[r2SCAN+rVV10] BaLaZrTiN5 in I4/mmm (remark: doubtful: it includes the strain energy of another functional's geometry): alloy formation enthalpy from the P4/mmm parent compounds BaLaTi2N5 and BaLaZr2N5 = 2.521 meV/atom